{"compound": "InHfTaO6", "space_group": "P-31c", "method": "r²SCAN with spin–orbit coupling", "magnitude of the valence-band spin splitting [meV]": 0.00, "k-linear spin-splitting coefficient of the valence band [eV Å]": 0.00, "CB spin splitting [meV]": 0.00, "spin-splitting parameter α of the conduction band [eV Å]": 0.00}
{"compound": "Sr3Fe2O4Cl2", "space_group": "I4/mmm, No. 139", "method": "r2SCAN meta-GGA", "mean local plus induced spin moment per Fe atom [Bohr magnetons]": 3.93}
{"compound": "Ag3GeCl2F6", "space_group": "C2/m, No. 12", "method": "r2SCAN meta-GGA", "bare plasma frequency ω_pl [eV]": 1.12, "RMS Fermi velocity [×10⁵ m/s]": 1.63, "figure of merit ρ_0λ [×10⁻¹⁶ Ω m²]": 67.8, "lowest plasma frequency ω_p [eV]": 0.70, "ω_p,max [eV]": 1.53, "ρλ product along the best axis [×10⁻¹⁶ Ω m²]": 39.5}
{"compound": "BaSrCuAl", "space_group": "R3m, No. 160", "method": "r²SCAN+rVV10", "ρλ along the worst axis [×10⁻¹⁶ Ω m²]": 50.3, "transport spin polarization P_t [%]": -6}
{"compound": "SrRh2Sn2", "space_group": "I4/mmm, No. 139", "method": "r2SCAN meta-GGA", "principal component of the electric field gradient at the strontium site [×10²¹ V/m²]": -4.31, "EFG asymmetry parameter η at the Sr site": 0.00, "abs(C_Q) for Sr [MHz]": 31.8, "highest zero-field quadrupole resonance frequency of the Sr nuclei [MHz]": 5.30, "principal component of the electric field gradient at the rhodium site [×10²¹ V/m²]": -1.68, "EFG asymmetry parameter η at the Rh site": 0.00}
{"compound": "LuMg3Rh4", "space_group": "R-3m, No. 166", "method": "r2SCAN meta-GGA", "bare plasma frequency ω_pl [eV]": 5.52, "RMS Fermi velocity [×10⁵ m/s]": 6.40, "figure of merit ρ_0λ [×10⁻¹⁶ Ω m²]": 10.7, "lowest plasma frequency ω_p [eV]": 5.22, "ω_p,max [eV]": 5.66, "ρλ product along the best axis [×10⁻¹⁶ Ω m²]": 10.3}
{"compound": "LaTiNbO6", "space_group": "Pna21", "method": "r2SCAN meta-GGA", "average volume per atom [Å³ per atom]": 12.6}
{"compound": "BaCuPd2F8", "space_group": "P-1, No. 2", "method": "r2SCAN meta-GGA", "calculated E_g^dir [eV]": 1.05}